First-principles data

| compound | space group | system | functional | remark | result |
|---|---|---|---|---|---|
| Ba2In2O5 (barium indate) | P4/mmm, No. 123 | Ge_In, 25% Ge substitution | DSH | - | theoretical occupied-unoccupied gap 0.000 eV |
| ordered InAs0.75Sb0.25 | P-4m2, No. 115 | V_Sb^0, simulation box of 32 atoms | PBEsol | - | theoretical occupied-unoccupied gap 0.000 eV |
| Ti4AlN3 | P63/mmc | Fe substituting for Ti (6-fold site), 4.17% Fe | HSE03 | doubtful: the moment doesn't fit the electron count, so bands are partly filled on this k-mesh | theoretical occupied-unoccupied gap 0.000 eV; total magnetic moment per cell 4.222 μB; maximum local spin moment 3.572 μB |
| GaInNAs | Pmc21, No. 26 | Si_N, 1-in-8 replacement | r2SCAN | - | theoretical occupied-unoccupied gap 0.000 eV |
| Au2BaP4 | Fddd, No. 70 | Sn_P, 1-in-16 replacement | vdW-DF2 | - | theoretical occupied-unoccupied gap 0.000 eV |
| GeSe (germanium monoselenide) | - | Al_Ge in a sheet, 6.25% Al substitution | PBEsol | - | theoretical occupied-unoccupied gap 0.884 eV |
| AlMnYS4 | Imma, No. 74 | Ge_Al, 1-in-4 replacement | HSE06 | not the ground state; doubtful: the moment doesn't fit the electron count, so bands are partly filled on this k-mesh | theoretical occupied-unoccupied gap 0.000 eV; total magnetic moment per cell 19.5 μB; maximum local spin moment 4.495 μB |
| Zn2Hg2CdTe5 | Cm, No. 8 | V_Hg^0 (site 1 of 2), simulation box of 30 atoms | PBEsol | - | theoretical occupied-unoccupied gap 0.000 eV; theoretical maximum bandgap in the neighbourhood of the Fermi energy 0.257 eV |
| GaIn2AsSb2 | I-4m2, No. 119 | Ga_Sb^0, simulation box of 30 atoms | HSE06 | - | theoretical occupied-unoccupied gap 0.000 eV |
| ordered Si0.5Ge0.5 | P-6m2, No. 187 | V_Ge^0 (site 1 of 3), simulation box of 36 atoms | optB88-vdW | - | theoretical occupied-unoccupied gap 0.000 eV |
| chalcopyrite AgGaSe2 | I-42d | Rh substituting for Ag, 1 in 8 | LDA | - | theoretical occupied-unoccupied gap 0.000 eV |
| CuBC4N4 (copper(I) tetracyanoborate) | P-43m, No. 215 | vanadium at the copper position, 1-in-4 replacement | HSE12s | doubtful: the cell's symmetry or starting geometry may have kept it from a lower structure | theoretical occupied-unoccupied gap 0.513 eV |
| Hg2B23P10As10Sb5 | C2, No. 5 | long dopant–dopant distance | PBEsol | - | theoretical occupied-unoccupied gap 0.155 eV |
| Mn3Rb2O4 | P-1, No. 2 | Al_Mn (site 2 of 2), 1-in-12 replacement | r2SCAN | not the ground state | theoretical occupied-unoccupied gap 0.252 eV |
| ZnSnSb2 (zinc tin antimonide) | I-42d, No. 122 | - | r²SCAN+rVV10+SOC | - | theoretical occupied-unoccupied gap 0.045 eV |
| NbTe4 (niobium tetratelluride) | C2/c, No. 15 | Bi_Nb, 1-in-6 replacement | N12 | - | theoretical occupied-unoccupied gap 0.000 eV |